compound, symmetry, functional, cell volume per atom [Å^3/atom]
CsIBr2, P63/mmc, SCAN, 60.9